Ti$_3$Pt$_4$Sb$_4$ (space group I$\bar{4}$2m) | r²SCAN with spin–orbit coupling (remark: The undoped crystal's own electrons and holes change the coefficient by 10 μV/K or more up to 10¹⁹ per cm³ at 900 K, and the second set's often at heavier doping and lower temperature too. Those values hang on the gap, and on giving electrons and holes the same relaxation time. HSE06 gives these bands a gap of 1.37 eV) | σ$_{aa}$/τ at zero doping and T = 600 K 0.0018 ×10¹⁸ per Ω m s | σ$_{aa}$/τ at zero doping and T = 900 K 0.055 ×10¹⁸ per Ω m s | undoped electrical conductivity over relaxation time along the c axis at 600 K 0.0016 ×10¹⁸ per Ω m s | undoped electrical conductivity over relaxation time along the c axis at 900 K 0.047 ×10¹⁸ per Ω m s
Bi$_3$ScO$_6$ (space group P2$_1$/c), n-type carriers | HSE06 with spin–orbit coupling | S at carrier concentration 1e+18 cm⁻³ and T = 300 K -433 μV K⁻¹ | S at carrier concentration 1e+19 cm⁻³ and T = 300 K -240 μV K⁻¹ | S at carrier concentration 1e+20 cm⁻³ and T = 300 K -85 μV K⁻¹ | S at carrier concentration 1e+21 cm⁻³ and T = 300 K -73 μV K⁻¹